TaN [P-6m2], Ar hopping between interstitial positions, in its equilibrium configuration Ar kicks out a host N atom and occupies its site | RPBE on rescaled r2SCAN geometries (remark: not checked against measurements; the small cell strains the interstitial, raising its energy; a lower, broken-up form of the interstitial isn't counted; the small cell strains the saddle, raising its energy; a lower path may have been missed; reaching this path from the most stable site may cost more) | diffusion barrier along [001] without ZPE correction: 2.37 eV | diffusion barrier along [001] with r2SCAN zero-point correction: 2.36 eV
a-InGaZnO (In:Ga:Zn = 3:2:1), O atom (bonded to 2 In and 1 Ga; 2.99 Å from the defect) at an O vacancy (charge 0; the missing O was bonded to 2 In and 1 Ga; nearest metals In at 1.7 Å, In at 1.9 Å, Ga at 2.6 Å, Ga at 3.1 Å and Ga at 3.4 Å) | r2SCAN (remark: such values missed their lab check; a learned potential made the glass) | oxygen-17 quadrupolar coupling C_Q: 4.83 MHz | quadrupolar asymmetry parameter ηQ: 0.56
ZrO2 [P21/c], (010) surface plane, baddeleyite structure (a < b < c, monoclinic angle β = 99°), 15.7 Å slab relaxed in 1×1, cleavage plane between layers 0.08 Å apart, O termination on both surfaces, Zr atom at depth 1.05 Å from the outermost atom | r2SCAN (remark: may depend on the slab's thickness; the slab may have begun to change phase, so it may depend on the thickness) | distance from zirconium to the closest oxygen atom (lesser of 2 distinct values): 1.983 Å | nearest-neighbor Zr–O distance (larger of 2 distinct values): 1.993 Å
bare, unpassivated (110) InP, surface In atom (bonded to 3 P, and to F of the adsorbate; 0.3 Å below the adsorbate-free surface's top heavy atom) beside reacted ClF3 (split into Cl (on In and P), 2 × F (on In) and F (on P)), surface coverage 0.68 nm⁻² | r2SCAN on r2SCAN+rVV10 geometries (remark: other products may be lower) | Bader effective charge of indium in the ground state: 1.06 e | net Bader charge of the core-ionized indium atom, core-hole charge included: 1.23 e